According to LAK on r²SCAN geometries, a Ga atom (neighbours O at 1.85, 1.93, 1.93, 1.96 and 2.09 Å; nearest metal Zn at 3.04 Å; 2.68 Å from the defect) at interstitial H (charge +1; as a hydroxyl; nearest metals In at 2.5 Å, Ga at 2.6 Å, Ga at 2.7 Å, Zn at 2.7 Å and In at 3.0 Å) in a-InGaZnO4 (remark: such values missed their lab check; a learned potential made the glass) has a ⁷¹Ga NMR quadrupolar coupling parameter C_Q of 17.5 MHz and an asymmetry ηQ of the quadrupole coupling tensor of 0.36.
At the HSE06 on r²SCAN geometries level, a Ga atom (bonded to 4 O at 1.82 to 1.91 Å) (the lower in coupling of 2 such) in amorphous In-Ga-Zn oxide (In:Ga:Zn = 2:1:1) (defect-free, quenched sample 1) (remark: such values missed their lab check; a learned potential made the glass) shows a ⁷¹Ga NMR quadrupolar coupling parameter C_Q of 20.5 MHz.
According to DFT (r2SCAN), a Ga atom (bonded to 5 O; 2.68 Å from the defect) at an O vacancy holding two H (charge 0; as two H on metals; the missing O was bonded to 3 Ga; nearest metals Ga at 1.6 Å, Ga at 1.8 Å, Ga at 2.7 Å, Ga at 2.8 Å and Ga at 3.4 Å) in a-Ga2O3 (remark: such values missed their lab check; a learned potential made the glass) has a ⁷¹Ga NMR quadrupolar coupling parameter C_Q of 44.4 MHz and an asymmetry ηQ of the quadrupole coupling tensor of 0.37.
At the DFT (r2SCAN) level, a Ga atom (with a share of the trapped electrons; neighbours O at 1.94, 1.96, 1.96 and 1.98 Å; nearest metal Ga at 2.58 Å; 1.76 Å from the defect) at an O vacancy (charge 0; the missing O was bonded to 2 Ga and 1 Zn; nearest metals Ga at 1.6 Å, Ga at 1.8 Å, Zn at 2.5 Å, Ga at 3.0 Å and Ga at 3.3 Å) in Ga-Zn-O in the amorphous phase (Ga:Zn at. ratio 5:1) (remark: such values missed their lab check; a learned potential made the glass) shows a ⁷¹Ga NMR quadrupolar coupling parameter C_Q of 19.5 MHz and an asymmetry ηQ of the quadrupole coupling tensor of 0.36.
At the HSE06 on r²SCAN geometries level, a Ga atom (neighbours O at 1.78, 1.82, 1.86 and 1.88 Å; nearest metal Ga at 3.07 Å; 2.3 Å from the defect) at interstitial H (charge +1; as a hydroxyl; nearest metals Ga at 2.3 Å, Zn at 2.4 Å, Zn at 2.7 Å, Zn at 2.7 Å and Ga at 3.2 Å) in amorphous multicomponent oxide with In, Ga and Zn cations in a mole ratio of 1:3:2 (remark: such values missed their lab check; a learned potential made the glass) shows a ⁷¹Ga NMR quadrupolar coupling parameter C_Q of -15.9 MHz and an asymmetry ηQ of the quadrupole coupling tensor of 0.76.
According to HSE06 on r²SCAN geometries, a Ga atom (bonded to 4 O; 2.93 Å from the defect) at interstitial H (charge -1; as a hydroxyl; nearest metals Ga at 2.4 Å, Ga at 2.5 Å, Ga at 2.9 Å, In at 3.1 Å and Ga at 3.3 Å) in amorphous multicomponent oxide with In, Ga and Zn cations in a mole ratio of 1:4:1 (remark: such values missed their lab check; a learned potential made the glass; metals trap two of the electrons, and in HSE06 such forms are almost never as stable as charge +1; the sign means little, as η is near 1) has a ⁷¹Ga NMR quadrupolar coupling parameter C_Q of -20.6 MHz.
At the HSE06 on r²SCAN geometries level, a Ga atom (neighbours O at 1.89, 1.90, 1.91 and 1.96 Å; H at 1.68 Å; nearest metal Zn at 3.04 Å; 1.68 Å from the defect) at interstitial H (charge -1; as H on metal; nearest metals Ga at 1.7 Å, In at 1.9 Å, Zn at 2.2 Å, Ga at 3.0 Å and In at 3.4 Å) in amorphous multicomponent oxide with In, Ga and Zn cations in a mole ratio of 3:1:2 (remark: such values missed their lab check; a learned potential made the glass; the structure isn't a minimum in HSE06; usually not the lowest form at this charge) shows a ⁷¹Ga NMR quadrupolar coupling parameter C_Q of 8.0 MHz and an asymmetry ηQ of the quadrupole coupling tensor of 0.66.
At the DFT (r2SCAN) level, a Ga atom (bonded to 4 O at 1.82 to 1.87 Å) (the higher in coupling of 2 such) in amorphous In-Ga-Zn oxide (In:Ga:Zn = 1:2:1) (defect-free, quenched sample 3) (remark: such values missed their lab check; a learned potential made the glass) shows a ⁷¹Ga NMR quadrupolar coupling parameter C_Q of 7.0 MHz and an asymmetry ηQ of the quadrupole coupling tensor of 0.13.
According to r²SCAN with semicore states, a Ga atom (bonded to 5 O at 1.87 to 2.08 Å) in amorphous In-Ga-Zn oxide (In:Ga:Zn = 2:2:1) (defect-free, quenched sample 1) (remark: such values missed their lab check; a learned potential made the glass) has a ⁷¹Ga NMR quadrupolar coupling parameter C_Q of 12.9 MHz.
At the HSE06 on r²SCAN geometries level, a Ga atom (bonded to 5 O; 3.64 Å from the defect) at an O vacancy (charge +2; the missing O was bonded to 1 In and 2 Ga; nearest metals Ga at 2.3 Å, Ga at 2.3 Å, Ga at 2.6 Å, Ga at 2.8 Å and In at 3.1 Å) in amorphous In-Ga oxide (In:Ga = 1:1) (remark: such values missed their lab check; a learned potential made the glass) shows a ⁷¹Ga NMR quadrupolar coupling parameter C_Q of -29.0 MHz.
At the DFT (r2SCAN) level, a Ga atom (neighbours O at 1.81, 1.83, 1.85 and 2.00 Å; nearest metal Ga at 2.83 Å; 2.19 Å from the defect) at an O vacancy (charge +2; the missing O was bonded to 2 In and 1 Ga; nearest metals In at 2.1 Å, In at 2.2 Å, Ga at 2.2 Å, In at 3.2 Å and In at 3.9 Å) in amorphous multicomponent oxide with In, Ga and Zn cations in a mole ratio of 4:1:1 (remark: such values missed their lab check; a learned potential made the glass) shows a ⁷¹Ga NMR quadrupolar coupling parameter C_Q of 31.0 MHz and an asymmetry ηQ of the quadrupole coupling tensor of 0.50.
At the DFT (r2SCAN) level, a Ga atom (bonded to 4 O; 3.09 Å from the defect) at interstitial H (charge +1; as a hydroxyl; nearest metals Zn at 2.5 Å, Zn at 2.7 Å, Zn at 2.8 Å, Ga at 2.8 Å and Ga at 3.1 Å) in amorphous Ga-Zn oxide (Ga:Zn = 1:2) (remark: such values missed their lab check; a learned potential made the glass; includes a lasting rearrangement of the glass) shows a ⁷¹Ga NMR quadrupolar coupling parameter C_Q of -16.4 MHz and an asymmetry ηQ of the quadrupole coupling tensor of 0.80.
According to DFT (r2SCAN), a Ga atom (bonded to 4 O at 1.81 to 1.88 Å) in amorphous multicomponent oxide with In, Ga and Zn cations in a mole ratio of 1:1:4 (defect-free, quenched sample 1) (remark: such values missed their lab check; a learned potential made the glass) has a ⁷¹Ga NMR quadrupolar coupling parameter C_Q of -8.0 MHz and an asymmetry ηQ of the quadrupole coupling tensor of 0.82.
At the LAK on r²SCAN geometries level, a Ga atom (bonded to 5 O; 3.96 Å from the defect) at an O vacancy (charge +2; the missing O was bonded to 3 Ga; nearest metals Ga at 2.0 Å, Ga at 2.2 Å, Ga at 2.4 Å, Zn at 3.1 Å and Ga at 3.1 Å) in Ga-Zn-O in the amorphous phase (Ga:Zn at. ratio 2:1) (remark: such values missed their lab check; a learned potential made the glass; the sign means little, as η is near 1) shows a ⁷¹Ga NMR quadrupolar coupling parameter C_Q of -17.7 MHz.